Simulation summary

DFT (PBE) predicts that WMoAl10 (P312) ((0001) plane strained biaxially by +2%, remaining dimensions unchanged) has a density of states within about 0.4 eV of the Fermi energy of 0.204 states/eV per atom. DFT (PBE) predicts that WNb3O8 (Pmmm) has a density of states within about 0.4 eV of the Fermi energy of 0.477 states/eV per atom.